Simulation summary

## ordered Cs<sub>0.25</sub>Rb<sub>0.25</sub>K<sub>0.5</sub>NaSe (#107)
rSCAN results
remark: doubtful: it includes the strain energy of another functional's geometry
RbKNa<sub>2</sub>Se<sub>2</sub>–CsKNa<sub>2</sub>Se<sub>2</sub> mixing energy (P4mm endmembers as reference): 1.117 meV per atom